[PBEsol on HSE06 geometries] cubic GaAs, complex formed by sulfur substituting for arsenic and oxygen substituting for arsenic (SAs–OAs), charge +1, spin 1/2, about Cs symmetry, nucleus: As with 4 Ga at 2.45 to 2.46 Å, 6.23 Å from the atom with the most spin, mean of 2 alike (remark: this charge is never the stable one; rough, as it's sensitive to the k-mesh): arsenic-75 quadrupolar coupling constant C_Q = -8.74 MHz